DFT results

RPBE//rev-vdW-DF2 run on the reaction cyclo[CH(SiH2)CHCHCHCH]* → cyclo[CH(SiH)CHCHCHCH]* + H* on Si-terminated NiSi2(111) (remark: not checked against measurements) finished: reaction energy for separately adsorbed reactants and products = -0.03 eV
r²SCAN+rVV10//rev-vdW-DF2 run on dissociation of adsorbed CH3NC into adsorbed CH2NC and H on Ru(0001) (remark: not checked against measurements) finished: reaction energy for separately adsorbed reactants and products = -0.03 eV
r²SCAN+rVV10//rev-vdW-DF2 run on the reaction Mo(CH3NCH2)* → Mo* + CH3NCH2* on Si-terminated hexagonal MoSi2(10-11) (remark: this method puts whole depositions too far uphill) finished: reaction energy for separately adsorbed reactants and products = 0.38 eV
RPBE//rev-vdW-DF2 run on reaction step from MoO2Cl2* and Si(CH3)3* to MoO2Cl* and SiCl(CH3)3* on the Mo(110) facet (remark: this method puts whole depositions too far uphill) finished: reaction energy for separately adsorbed reactants and products = 0.55 eV
ωB97M-V//r²SCAN+rVV10 run on NH2/NH-terminated amorphous Si3N4 (4.3 NH2/nm², 4.3 NH/nm²), reaction [C2F3O2]* + Ru(tmm)(CO)3 → [C2F3O2]Ru(tmm)(CO)2* + CO (Ru(tmm)(CO)3 = tricarbonyl(trimethylenemethane)ruthenium) at a full inhibitor layer of CF3COOH (bound by CF3COOH + NH2* → C2O2F3* + NH3; 3.4 per nm²), surface cell area 1.16 nm² (remark: not checked against measurements; its edge-sharing tetrahedra may be unusually reactive; one patch of a glass that a learned potential made; the slab has a lower form) finished: ΔE_rxn (separated reactants → adsorbed products) = 0.80 eV, ΔE_rxn (separated reactants → separated products) = 0.98 eV
optB88-vdW//rev-vdW-DF2 run on the reaction Mo(N(CH3)2)4* → Mo(N(CH3)2)3* + N(CH3)2* on Si-terminated Mo3Si(110) (remark: this method puts whole depositions too far uphill; an adsorbed state has a lower form, perhaps behind a barrier) finished: reaction energy for separately adsorbed reactants and products = -3.08 eV
r²SCAN+rVV10//rev-vdW-DF2 run on formation of surface-bound cyclopentadiene and H* from cyclo[CH2CH2CHCHCH]* on Al3Sc(111) terminated by both aluminum and scandium (remark: not checked against measurements) finished: reaction energy for separately adsorbed reactants and products = -0.24 eV
r²SCAN+rVV10//rev-vdW-DF2 run on the reaction CH3NH* → CH3N* + H* on Si-terminated Mo5Si3(110) (remark: not checked against measurements) finished: reaction energy for separately adsorbed reactants and products = -0.37 eV
ωB97M-V//r²SCAN+rVV10 run on a-HfO2 with a surface OH coverage of 6.7 per nm², reaction O-[C3H9Si]* + Hf(OtBu)4 → O-Hf(OtBu)3* + [C3H9Si]OtBu (Hf(OtBu)4 = tetrakis(tert-butoxo)hafnium) at a full inhibitor layer of (dimethylamino)trimethylsilane (bound by SiMe3(NMe2) + H* → SiC3H9* + C2H7N; 2.5 per nm²), less one molecule per cell,, surface cell area 1.19 nm² (remark: not checked against measurements; one patch of a glass that a learned potential made; the separated products may be too high) finished: ΔE_rxn (separated reactants → separated products) = -0.41 eV
r²SCAN+rVV10//rev-vdW-DF2 run on reaction Ti(CH3CH(CH3)O)2(NH2)* + H* → Ti(CH3CH(CH3)O)(NH2)* + CH3CH(CH3)OH* on N/Ti-terminated TiN(100) (remark: this method puts whole depositions too far uphill) finished: reaction energy for separately adsorbed reactants and products = 1.37 eV
r²SCAN+rVV10//rev-vdW-DF2 run on SiCl2F2* → SiClF2* + Cl* on the Si-terminated NbSi2(10-12) surface (remark: not checked against measurements) finished: reaction energy for separately adsorbed reactants and products = -1.00 eV
optB88-vdW//rev-vdW-DF2 run on CHNH* → CNH* + H* on the Si-terminated TaSi2(10-12) surface (remark: not checked against measurements) finished: reaction energy for separately adsorbed reactants and products = 0.06 eV
rev-vdW-DF2 run on reaction Ti(N(CH3)2)3(Cp)* → Ti(CH3NCH2)(N(CH3)2)2(Cp)* + H* on Al-terminated γ-TiAl(110) (remark: this method puts whole depositions too far uphill) finished: reaction energy for separately adsorbed reactants and products = -0.20 eV
ωB97M-V//r²SCAN+rVV10 run on Si0.5Ge0.5(100)-2×1 capped with one F per dimer atom, etch step (*Ge)(*GeF)(*Si)SiF + F2(g) → (*Ge)(*Si)SiF2 + *GeF2 (F2 breaking the Si-Ge dimer bond), one Si at the site coordinated before the step to F at 1.59 Å, Si at 2.36 Å and Ge at 2.39 and 2.47 Å, 1.22 nm² simulation cell (remark: not checked against measurements; one random arrangement of the alloy) finished: ΔE_rxn (separated reactants → product) = -7.87 eV
optB88-vdW//rev-vdW-DF2 run on the reaction Cu(dmap)* → Cu* + dmap* on Cu(111), dmap: 1-dimethylamino-2-propoxide (remark: this method puts whole depositions too far uphill) finished: reaction energy for separately adsorbed reactants and products = 0.26 eV
rev-vdW-DF2//r²SCAN+rVV10 run on a-Ta2O5 with a surface OH coverage of 4.7 per nm², reaction O-[C3H9Si]* + Hf(NMe2)4 → O-Hf(NMe2)3* + [C3H9Si]NMe2 (Hf(NMe2)4 = tetrakis(dimethylamido)hafnium) at a full inhibitor layer of (dimethylamino)trimethylsilane (bound by SiMe3(NMe2) + H* → SiC3H9* + C2H7N; 3.9 per nm²), less one molecule per cell,, surface cell area 1.27 nm² (remark: not checked against measurements; one patch of a glass that a learned potential made; the slab has a lower form) finished: ΔE_rxn (separated reactants → adsorbed products) = 0.29 eV, ΔE_rxn (separated reactants → separated products) = -0.41 eV
r²SCAN+rVV10//rev-vdW-DF2 run on Si–H bond cleavage in SiH* to form Si* and H* on Si-terminated IrSi(011) (axis convention b < a < c) (remark: not checked against measurements) finished: reaction energy for separately adsorbed reactants and products = -0.16 eV
rev-vdW-DF2 run on elementary step CNH2* → CNH* + H* on the Ni-terminated (100) surface of δ-Ni2Si (axes b < a < c) (remark: not checked against measurements) finished: reaction energy for separately adsorbed reactants and products = -0.19 eV
RPBE//rev-vdW-DF2 run on CoCl2 + Si → CoCl + SiCl reaction with all species adsorbed on Co(0001) (remark: this method puts whole depositions too far uphill) finished: reaction energy for separately adsorbed reactants and products = -0.50 eV
optB88-vdW//rev-vdW-DF2 run on the reaction Ir(CH2CHCH2)3* → Ir(CH2CHCH2)2(CH2CCH2)* + H* on Ir(211) (remark: this method puts whole depositions too far uphill) finished: reaction energy for separately adsorbed reactants and products = -0.81 eV
r²SCAN+rVV10//rev-vdW-DF2 run on conversion of MoONCl* and H* to MoON* and HCl* on the mixed Mo–N termination of β-Mo2N(001) (remark: this method puts whole depositions too far uphill) finished: reaction energy for separately adsorbed reactants and products = 2.44 eV
r²SCAN+rVV10 run on 4H-SiC(0001) with H on all other sites, reaction SiH4(g) → SiH3* + H* (dissociative adsorption) at two neighbouring top atoms (bare Si and bare Si), 0.98 nm² supercell (remark: not checked against measurements; its electronic state is in doubt) finished: reaction energy ΔE, separated reactants → product = -3.00 eV
RPBE//rev-vdW-DF2 run on reaction Al(acac)(CH3)2* → Al(acac)(CH3)* + CH3* on Rh(111), acac: acetylacetonate (remark: this method puts whole depositions too far uphill; a bond is so stretched that an adsorbate may be little more than its pieces) finished: reaction energy for separately adsorbed reactants and products = -0.39 eV
rev-vdW-DF2//r²SCAN+rVV10 run on OH-terminated amorphous InGaZnO4 (6.9 OH/nm²), reaction O-H* + O-Zr(C5H5)(NMe2)2* → (O)2Zr(C5H5)(NMe2)* + HNMe2 (later ligand exchange; following O-H* + ZrCp(NMe2)3 → O-Zr(C5H5)(NMe2)2* + HNMe2; the grafted Zr is bonded to two O of the surface), 1.16 nm² supercell (remark: not checked against measurements; one patch of a glass that a learned potential made) finished: E_rxn to the isolated products, best site sampled = 0.83 eV